| Compound | Symmetry | Case | Method | Remark | Result |
|---|---|---|---|---|---|
| TaC | Fm-3m, No. 225 | (110)[1-10] shear loading, all other σij = 0 | r2SCAN meta-GGA | - | stored elastic energy under 1.4% shear deformation 2.3 meV per atom; stored elastic energy under 3.5% shear deformation 13.7 meV per atom; stored elastic energy under 7% shear deformation 51.7 meV per atom |
| surface-fluorinated (-111)-oriented monoclinic HfO2 (fluorine areal density 18.3 nm⁻²) | - | surface Hf atom (bonded to 4 F and 4 O; 2.2 Å below the adsorbate-free surface's top heavy atom) beside intact adsorbed MoF6, at a coverage of 0.76/nm² | r2SCAN ΔSCF on r2SCAN+rVV10 geometries | its lab check passed, but had no case like this; the surface is metastable, as it has a lower form; its calibration, in a metal, may not carry over; a bond of the surface opens; less sure for a transition metal in a compound | BE(Hf 4f7/2) relative to E_vac of the surface prior to adsorption (single-line experimental calibration) 24.82 eV |
| O at the Σ9 (114)[1-10] symmetric tilt grain boundary in fcc Ir | - | substituted for Ir, areal solute concentration 3.19 atoms/nm² | LAK + Landauer transport | the same calculation in r2SCAN missed its lab check on pure metals' clean boundaries; a lower structure may exist; may not be converged | ΔγGB (specific resistance change from the clean GB) 0.196 fΩ m²; ASR (area-specific resistance) 0.766 fΩ m²; mean electron reflection probability 60.7 %; Landauer–Büttiker conductance per unit area 0.7930 ×10¹⁵ S/m² |
| hydroxylated (010) surface of β-Ga2O3 with terminal and bridging OH densities of 5.8 and 5.8 nm⁻², respectively | - | reaction O-H* + O-Ga(NMe2)2* → (O)2Ga(NMe2)* + HNMe2 (later ligand exchange; following O-H* + Ga(NMe2)3 → O-Ga(NMe2)2* + HNMe2; the grafted Ga is bonded to one O and one OH of the surface), 1.37 nm² surface cell | transition-state theory on HSE06-D3(BJ)//r2SCAN+rVV10 | r2SCAN+rVV10 missed its lab check on barriers; other bonds change too; the products lie above the transition state | log10[k(100 °C)/s⁻¹], starting from an intermediate 6.7; log10[k(200 °C)/s⁻¹], starting from an intermediate 8.0; log10[k(300 °C)/s⁻¹], starting from an intermediate 8.9; log10[k(400 °C)/s⁻¹], starting from an intermediate 9.5 |
| HfZrO4 | Pc, No. 7 | defect pair of a Si atom occupying a Hf lattice site and a Sr atom occupying a Hf lattice site, polar orthorhombic phase, Hf and Zr in alternate (001) planes, charge -2, C1 symmetry, local vibrational mode: the 3rd highest of 3, mainly a stretch of O-Si | HSE06 at r2SCAN's lattice | its lab check passed, but had no case like this; may lie within the host's longitudinal optical band | harm. freq. 831 cm⁻¹ |
| one added water molecule (whole or as two hydroxyls) in amorphous In-Ga oxide (In:Ga = 3:1) | - | charge 0, as two hydroxyls, with O bonded to In at 2.06 Å, In at 2.16 Å, and O bonded to In at 2.17 Å, In at 2.21 Å | r2SCAN meta-GGA | a learned potential made the glass | highest harmonic LVM wavenumber of the defect in a rigid host 3471 cm⁻¹; Bader charge averaged over those O atoms -1.29 e |
| hydroxylated hexagonal La2O3(0001) (10.0 OH/nm²) | - | surface O atom (bonded to H and La, and to Al of the adsorbate; donating an H bond to O; 0.4 Å above the adsorbate-free surface's top heavy atom) beside the adsorbed product of the step O-H* + O-AlEt2* → (O)2AlEt* + C2H6 (earlier: AlEt3 monomer binds at O-H and loses Et as C2H6), at a coverage of 0.83/nm² | r2SCAN ΔSCF on r2SCAN+rVV10 geometries | its lab check passed, but had no case like this; one of several forms of this termination; the surface is metastable, as it has a lower form; the substrate's O line converged slowly; the product may have lower forms; a little less sure, as it converged slowly | oxygen 1s core-electron binding energy shift (ΔCEBE) from the same level in the substrate 2.61 eV; ΔBE_final(O 1s) vs. substrate peak 1.57 eV |
| non-crystalline In–Ga–Zn oxide with [In]:[Ga]:[Zn] = 10:1:1 | - | O atom (neighbours Zn at 1.93 Å (which has 3 O), In at 2.03 Å (5 O), In at 2.11 Å (5 O); 3.52 Å from the defect) at an O vacancy holding one H (charge +1; as H on metal; the missing O was bonded to 3 In and 1 Zn; nearest metals In at 2.2 Å, In at 2.3 Å, Zn at 2.7 Å, In at 2.7 Å and Zn at 3.6 Å) | r2SCAN meta-GGA | such values missed their lab check; a learned potential made the glass | ¹⁷O C_Q 4.36 MHz; EFG asymmetry parameter η 0.48 |
| α-cristobalite SiO2(101) surface with a single-silanol density of 4.9 nm⁻² | - | reaction O-Ti(C5Me5)(OMe)2* + O3 → O-Ti(OMe)2(C5Me5O3)* (oxidant's insertion; following O-H* + Ti(C5Me5)(OMe)3 → O-Ti(C5Me5)(OMe)2* + MeOH; the grafted Ti is bonded to one O of the surface), 1.63 nm² surface cell | HSE06-D3(BJ)//r2SCAN+rVV10 | not checked against measurements | ΔE_rxn from the separated reactants to the product -0.88 eV |
| HfSi2 | Cmcm | free-standing 0.73 nm thick (001) film, 4 atomic layers | RPBE on rescaled r2SCAN geometries | - | Fermi-level DOS per atom 0.376 states/(eV atom) |
| a free-standing (111) film of 6 cation layers cut from polar orthorhombic (Pca21) ZrO2 | - | polar axis c, with 1 × (OH⁻ added on the positive face and H⁺ added on the negative face), doped with 1 La for Zr and 1 interstitial H per 46 Å² cell, dopants in the outermost cation layer at the polarization's positive face | r2SCAN on r2SCAN+rVV10 geometries | not checked against measurements | energy to dissolve hexagonal La2O3 along with H2O in the host and precipitate monoclinic ZrO2 -2.013 eV per La |
| 4H-SiC | - | defect pair of a Mg atom occupying a Si lattice site and a vanadium atom occupying a Si lattice site, 4H polytype, charge 0, spin 1/2, on the hexagonal site of Si and the quasi-cubic site of Si, about C1 symmetry, nucleus: V with 4 C at 1.82 to 1.94 Å, part of the defect, 4.98 Å from the atom with the most spin | r2SCAN on HSE06 geometries | not checked against measurements | eQV_zz/h (⁵¹V) 3.30 MHz |
| the gas-phase protolysis Si(CH3)2(N(CH3)2)(NH2) + NH3 → Si(CH3)(N(CH3)2)(NH2)2 + CH4 | - | - | r2SCAN-D4//ωB97X-D3(BJ) | - | 298 K reaction enthalpy -70.4 kJ/mol |
| elementary step (CH3)2NNH2* → CH3N(CH2)NH2* + H* on EtCp-covered Rh(111) (1.9 EtCp nm⁻²) | - | surface cell area 1.57 nm² | harmonic transition-state theory on RPBE//rev-vdW-DF2 | any barrier to entering the layer is left out; may be too fast, as any rise to the separated fragments isn't counted | log10 of the reactive sticking coefficient at 300 °C, neglecting site blocking by the layer -13.7 |
| non-crystalline In–Ga–Zn oxide with [In]:[Ga]:[Zn] = 1:3:2 | - | O atom (bonded to 1 Ga and 2 Zn; to 1 In, 1 Ga and 2 Zn without the defect; 1.90 Å from the defect) at an O vacancy with one H 3.9 Å away (charge -1; as H on metal; the missing O was bonded to 2 Ga and 1 Zn; the metals nearest to the vacant site are Zn at 1.2 Å, Ga at 1.8 Å, Ga at 2.2 Å, Zn at 3.1 Å and Zn at 3.6 Å) | HSE06 on r2SCAN geometries | such values missed their lab check; a learned potential made the glass; metals trap two of the electrons, and in HSE06 such forms are almost never as stable as charge +1; includes a lasting rearrangement of the glass | ¹⁷O C_Q 4.80 MHz |
| a-InZnO (In:Zn = 1:1) | - | O atom (bonded to 2 In and 2 Zn; 3.35 Å from the defect) at an O vacancy holding one H (charge -1; as H on metal; the missing O was bonded to 1 In and 2 Zn; nearest metals Zn at 1.7 Å, Zn at 1.9 Å, In at 2.1 Å, Zn at 3.3 Å and Zn at 3.5 Å) | LAK on r2SCAN geometries | such values missed their lab check; a learned potential made the glass; it may ionize in a larger cell; metals trap two of the electrons, and in HSE06 such forms are almost never as stable as charge +1 | ¹⁷O C_Q -2.36 MHz |
| a-GaZnO (Ga:Zn = 1:2) | - | Ga atom (bonded to 4 O at 1.80 to 1.90 Å) (the higher in coupling of 2 such), quenched sample no. 5, free of defects | LAK on r2SCAN geometries | such values missed their lab check; a learned potential made the glass | NQCC C_Q for Ga-71 -10.6 MHz |
| diffusion of the Ni self-interstitial along the coincidence interface of Si-terminated NiSi2(111) with O-terminated α-quartz SiO2(0001) | - | matched at 7:4 surface cells, rotated by 19.1°, SiO2 strained by 2.4% and 2.4% | r2SCAN meta-GGA | this method missed its lab check; an idealized interface | defect segregation energy with respect to bulk NiSi2 (negative = bound) -1.65 eV |
| Hf_Zn-doped MgZnO2 (Pmc21) at 6.25% site fraction, 1.3×10²¹ Hf/cm³ | - | ordered alloy, periodically repeated neutral dopants, lattice constants fixed at the undoped r2SCAN values, no SOC | HSE06 on r2SCAN geometries | not checked against measurements | computed band gap of the pristine host 3.844 eV; computed minimum filled-to-empty band gap E_gap of the doped material across the Brillouin-zone sampling points 1.192 eV |
| amorphous In-Ga-Zn oxide (In:Ga:Zn = 5:1:6) | - | O atom (bonded to 4 Zn at 1.88 to 2.01 Å), defect-free, quenched sample 6 | LAK on r2SCAN geometries | such values missed their lab check; a learned potential made the glass | ¹⁷O C_Q 2.49 MHz |
| cubic zinc-blende AlN with 16.7% of the cations substituted by B and 16.7% by Gd | - | zero external stress, random alloy modelled by one Al32B8Gd8N48 SQS | r2SCAN+rVV10 | not checked against measurements; sensitive to the k-mesh or electronic state | energy relative to the wurtzite phase 56.6 meV per formula unit |
| gaseous AlPhCl2 | - | name: dichloro(phenyl)aluminium | binary-encounter-Bethe (BEB) theory on Hartree-Fock orbitals with an ωB97M-V threshold | this method missed its lab check | maximum total EI cross section 20.6 Å² |
| Cl adsorbed on clean Ge(100)-p(2×2) with tilted dimers, 7.8 atoms/nm² | - | 1.28 nm² surface cell | r2SCAN+rVV10 | a rebuilt layer, which a real surface needn't reach | number of cleaved back bonds in the supercell 3 |
| non-crystalline In–Ga–Zn oxide with [In]:[Ga]:[Zn] = 1:4:1 | - | O atom (neighbours Ga at 1.85 Å (which has 4 O), Ga at 1.87 Å (4 O), Ga at 1.91 Å (5 O); 2.41 Å from the defect) at an O vacancy (charge +2; the missing O was bonded to 1 In and 3 Ga; nearest metals Ga at 2.1 Å, Ga at 2.2 Å, Ga at 2.3 Å, In at 2.5 Å and Ga at 3.1 Å), 1 eV smearing, energy calibration from the experimental ZnO peak position | LAK with a full core hole on r2SCAN geometries | not checked against measurements; a learned potential made the glass; includes a lasting rearrangement of the glass | absolute height of the 1st of 2 peaks in the oxygen K-edge absorption spectrum 1.12 Mb; O K-edge absorption cross section at the 2nd of 2 peaks 0.94 Mb |
| hydroxylated α-Al2O3(0001), with 15.3 bridging OH per nm² | - | band of the bend of CH bonded to two C (mixed with the C-C stretch of CH bonded to two C; the 4th highest in wavenumber of 9 such; one mode per cell) at the reacting site after the step O-H* + SiPh(OMe)3 → O-SiPh(OMe)2* + MeOH, 1.4 nm² cell | r2SCAN+rVV10 | the product may have lower forms | band composition (share of the assigned motion) 49 % |
| a regular Sn-Al bond with added F near the interface of amorphous Al2O3 on SnO(001) | - | 0.7 Å into the SnO from interface 1 | r2SCAN+rVV10 | one site in one model; one charge is only metastable; the passivant doesn't stay bonded at the defect; the same calculation in HSE06 missed its lab check | ε(+1/-1) − E_VBM, SnO -0.41 eV |
| elementary step CHOH* → HCO* + H* on the Al/Cu-terminated η2-CuAl(001) surface, with cell axes ordered b < c < a | - | - | harmonic transition-state theory on r2SCAN+rVV10//rev-vdW-DF2 | the same calculation in rev-vdW-DF2 missed its lab check on barriers | decadic logarithm of the forward rate coefficient in s⁻¹ at 200 °C 6.8; decadic logarithm of the forward rate coefficient in s⁻¹ at 300 °C 7.8; decadic logarithm of the forward rate coefficient in s⁻¹ at 400 °C 8.6; log₁₀(k_−1/s⁻¹), reverse step, per site with θ = 1 for each reacting adsorbate, T = 300 °C 1.6 |
| reaction cyclo[CCHCHCHCH]* → CHCHCHCHC* on Al/Cu-terminated θ-CuAl2(101) | - | - | RPBE//rev-vdW-DF2 | - | activation energy from the adsorbed reactant 1.74 eV |
| Sn–O bond scission in Sn(OH)2F-OSn(OH)3, a molecular model of SnO2, via acidic hydrolysis with H3O⁺ in water | - | 3 more waters included explicitly, 1 mol dm⁻³ etchant, proceeds by hydrolysis | PBE0-D3(BJ)/SMD//B3LYP-D4 | this method missed its lab check; includes the metal's uptake of water; the metal may hold too few waters; forms with a further bridge, which can be much lower, were left out | Gibbs free energy of the reactant complex relative to the separated reactants at 25 °C -88.4 kJ/mol; activation free energy ΔG‡ for breaking the Sn-O bond at 25 °C (referenced to infinitely separated reactants) -40.9 kJ/mol |
| c-BN | - | Mn atom occupying a B lattice site, charge +1, spin 1/2, about D2d symmetry, nucleus: Mn with 4 N at 1.75 Å, part of the defect and with the most spin | r2SCAN on HSE06 geometries | transition-metal guests' couplings missed their lab check; the orbital term is left out, and may be large | ⁵⁵Mn Fermi contact parameter -32.9 MHz; ⁵⁵Mn dipolar HFC constant (A∥ − A_iso)/2 133 MHz |
| monoclinic HfO2(010) between TiN(001) electrodes with 7.5 more O per nm² | - | added O atom (bonded to 4 Ti at 1.98 to 2.27 Å; 0.3 Å into the electrode from the electrode's outer plane) at interstitial O (0.3 Å into the electrode from the electrode's outer plane) in a stack | PBEsol ΔSCF on r2SCAN geometries | atoms' shifts narrowly missed their lab check; one small model of the interface; includes a wider rearrangement of the stack; atoms move off their sites | Fermi-level-referenced O 1s binding energy (calibrated with one measured line) 530.46 eV |
| Ta4N5 | I4/m, No. 87 | interstitial C, preferred site, C adjacent to 1 N, host N shifted off lattice positions, C from CH4 with H2 evolution | PBEsol on rescaled r2SCAN geometries | not checked against measurements | energy of solution ΔE_sol (ZPE not included) 4.70 eV; heat of solution with the ZPE correction calculated in r2SCAN 4.19 eV |